Simulation summary

Calculations on diffusion of the Ni self-interstitial along the (110) twin boundary in MnP-type NiSi with RPBE (remark: not checked against measurements) yield a defect formation energy at the boundary minus that of the same defect in bulk NiSi of -0.09 eV.

Calculations on diffusion of the Ni self-interstitial along the coincidence interface of Pnma NiSi(010) with two sheets of graphene (matched at 4:21 surface cells, rotated by 12.6°, graphene strained by 2.4% and 1%) with r²SCAN+rVV10 (remark: the same calculation in r2SCAN missed its lab check; an idealized interface) yield a defect formation energy at the boundary minus that of the same defect in bulk NiSi of -1.29 eV.